{"formula": "In₂Ga₂AlN₅", "sg": "C222₁", "xc": "PBE+D3", "effective mass of electrons [m₀]": 0.11}
{"formula": "MgSiO₃", "sg": "Cm", "case": "at 2.5 GPa", "xc": "r²SCAN", "remark": "doubtful", "orientationally averaged effective hole mass (harmonic average) [m₀]": 1.676}
{"formula": "MgCo₃V₄O₁₂", "sg": "C2/m", "xc": "PBE+U", "magnetic moment per atom [μ_B/atom]": 0.15}
{"formula": "HfSiC2", "sg": "R3m", "xc": "PET-OMAD-S (machine-learned potential)", "C44 [GPa]": 21.78, "ν_VRH": 0.351, "polycrystalline P-wave velocity [km s⁻¹]": 5.697, "polycrystalline transverse sound velocity [km s⁻¹]": 2.726, "θD from the mean sound velocity [K]": 387.8}